{"formula": "ZrNiSi3", "sg": "Cmmm", "xc": "MS0", "density of electronic states g(E) within roughly 0.2 eV on either side of the Fermi level [states/eV per atom]": 0.206}
{"formula": "SrLa2TiO6", "sg": "R-3", "xc": "LAK", "remark": "doubtful", "average electron effective mass [m0]": 2.11}
{"formula": "WCu6Al5", "sg": "Cmmm", "xc": "DFT-PBEsol", "calculated E_gap [eV]": 0.00}
{"formula": "YSiGe", "sg": "P63/mmc", "xc": "DFT-PBEsol", "density of electronic states g(E) within roughly 0.4 eV on either side of the Fermi level [states/eV per atom]": 0.541, "total-energy difference E − E(ordered P6/mmm) [meV/atom]": 5.314}
{"formula": "Al3PAs2", "sg": "P-3m1", "xc": "PET-OMat-S (machine-learned potential)", "wavenumber of the lowest-lying optical phonon at the Brillouin zone centre (negative if imaginary) [cm^-1]": 71.76}
{"formula": "CdZrN2", "sg": "I41/amd", "xc": "PET-OMat-S (machine-learned potential)", "wavenumber of the lowest-lying optical phonon at the Brillouin zone centre (negative if imaginary) [cm^-1]": -84.83}
{"formula": "Mg2BeCd3Te6", "sg": "P3m1", "case": "-1% (0001) biaxial strain", "xc": "DFT-PBEsol", "atomic volume [Å³ per atom]": 31.6}
{"formula": "Ge9Sn", "sg": "I-4", "xc": "DFT-r2SCAN", "lattice parameter a [angstrom]": 9.111, "c-axis lattice parameter [angstrom]": 5.767, "mass density [g/cc]": 5.358, "average nearest-neighbour interatomic distance [angstrom]": 2.477, "min. Ge–1NN distance [angstrom]": 2.459, "longest Ge–X distance (X = first-shell neighbor) [angstrom]": 2.625}
{"formula": "Co3Ni", "sg": "P63/mmc", "case": "at 8 GPa", "xc": "vdW-DF-cx", "density of electronic states g(E) within roughly 0.2 eV on either side of the Fermi level [states/eV per atom]": 0.669, "spin polarization P close to the Fermi level [%]": -51.34, "maximum spin magnetic moment on a single atom [Bohr magnetons]": 1.561}
{"formula": "Sc3UCo6Ge2", "sg": "P3m1", "case": "+3% (0001) biaxial strain", "xc": "DFT-HSE06", "atomic volume [Å³ per atom]": 14.4}
{"formula": "Y2TaNbO8", "sg": "Pnc2", "case": "at 12 GPa", "xc": "DFT-r2SCAN", "lattice parameter a [angstrom]": 5.099, "unit-cell parameter b [angstrom]": 4.490, "c-axis lattice parameter [angstrom]": 12.67, "mass density [g/cc]": 6.635, "average nearest-neighbour interatomic distance [angstrom]": 1.963}
{"formula": "NaCoRhF6", "sg": "P312", "xc": "PBEsol+DMFT", "long-time d-shell moment in the paramagnet (maximum over sites) [Bohr magnetons]": 2.926, "maximum equal-time d-shell moment [Bohr magnetons]": 2.938}
{"formula": "Mg2CdHgSe4", "sg": "I-42m", "xc": "DFT (LDA)", "wavenumber of the lowest-lying optical phonon at the Brillouin zone centre (negative if imaginary) [cm^-1]": 33.31}
{"formula": "AgCu2PS4", "sg": "I-42m", "xc": "DFT-PBEsol", "arithmetic mean of the Voigt and Reuss shear moduli [GPa]": 26.43, "polycrystalline Young's modulus (Hill) [GPa]": 71.85, "elastic constant C11 [GPa]": 112.4, "elastic constant C12 [GPa]": 78.38, "elastic constant C13 [GPa]": 71.96}
{"formula": "Hf2ZrTiSi4", "sg": "Pm", "case": "ε = -4.5% along [100], all other strain components zero", "xc": "BLYP", "density of electronic states g(E) within roughly 0.2 eV on either side of the Fermi level [states/eV per atom]": 0.243}
{"formula": "Sc2Ni2Se7", "sg": "Fd-3m", "xc": "MGGAC", "density of electronic states g(E) within roughly 0.4 eV on either side of the Fermi level [states/eV per atom]": 0.335}
{"formula": "CrIBr2", "sg": "C2", "case": "magnetic moments reversed on every other (100) plane", "xc": "HSE12", "magnetic moment [μB per atom]": 0.00}
{"formula": "V2CoNiSi2", "sg": "P-4m2", "case": "+0.5% (001) biaxial strain", "xc": "MACE-MPA-0 (machine-learned potential)", "strain energy per atom [meV/atom]": 0.526, "average in-plane stress (σxx + σyy)/2 (tensile > 0) [GPa]": 1.242}
{"formula": "Y2Co5P2", "sg": "P4/mmm", "xc": "DFT-HSE06", "remark": "doubtful: it relaxed to a cell whose proportions differ from the given one's by over 8%", "magnetic moment [μB per atom]": 0.70}
{"formula": "Mo4Re", "sg": "I4/m", "xc": "PET-OMat-S (machine-learned potential)", "wavenumber of the lowest-lying optical phonon at the Brillouin zone centre (negative if imaginary) [cm^-1]": 103.3}
{"formula": "MnSe", "sg": "P63/mmc", "case": "spins parallel", "xc": "DFT-PBEsol", "calculated E_gap [eV]": 0.00, "expt.": "MnSe (NaCl type, Fm-3m): band gap = 2.5 eV"}
{"formula": "Hf3FeCo2", "sg": "P4/mmm", "xc": "PET-OMat-S (machine-learned potential)", "K0 [GPa]": 149}
{"formula": "Ag3TlZrS4", "sg": "P-43m", "case": "-1% (001) biaxial strain", "xc": "DFT-PBEsol", "average electron effective mass [m0]": 0.59}
{"formula": "V4TiC5", "sg": "R-3m", "xc": "PET-OMat-S (machine-learned potential)", "ΔEf [eV/atom]": -0.56}
{"formula": "WTi3O8", "sg": "Immm", "case": "+2.4% (001) biaxial strain", "xc": "DFT-PBEsol", "spin polarization P close to the Fermi level [%]": 19.76, "maximum spin magnetic moment on a single atom [Bohr magnetons]": 0.444}
{"formula": "RuCuAl", "sg": "Imma", "case": "+1% axial strain in the [001] direction", "xc": "DFT-r2SCAN", "atomic volume [Å³ per atom]": 13.0}
{"formula": "CaGeTe2O8", "sg": "R-3m", "xc": "EV93", "density of electronic states g(E) within roughly 0.4 eV on either side of the Fermi level [states/eV per atom]": 0.224}
{"formula": "CoPb", "sg": "C2/m", "case": "cell parameters taken from CoSn", "xc": "DFT-r2SCAN", "average nearest-neighbour interatomic distance [angstrom]": 2.540, "mean bond length between the Pb site and its 6 nearest neighbours [angstrom]": 2.597}
{"formula": "CoNi5", "sg": "P-62m", "xc": "RPA@PBEsol", "remark": "doubtful: it includes the strain energy of another functional's geometry", "ΔEf [eV/atom]": 0.01}
{"formula": "CaZn", "sg": "Cmcm", "case": "+2.4% shear strain between [100] and [010]", "xc": "DFT-PBEsol", "remark": "doubtful", "average band velocity magnitude at EF [10⁵ m/s]": 4.464}
{"formula": "VAu6Cu", "sg": "P4/mmm", "xc": "DFT-PBEsol", "magnetic moment [μB per atom]": 0.00}
{"formula": "C17H22B10", "sg": "P-1", "xc": "DFT (LDA)", "remark": "doubtful", "directionally averaged hole effective mass (harmonic mean) [m0]": 4.794}